Calculated properties

BaMgTe2 [P4/mmm] | r²SCAN | formation energy -1.29 eV per atom
Rb4HfS4 [I-42m] | r²SCAN | formation energy -1.51 eV per atom
MnRbKF5 [Pmmm] | r²SCAN | formation energy -3.02 eV per atom
vanadium monosulfide [P63mc] | optPBE-vdW (remark: doubtful: it includes the strain energy of another functional's geometry) | formation energy -0.64 eV per atom; vs measured: VS (B8, P63/mmc): formation enthalpy = -188 kJ/mol (298 K)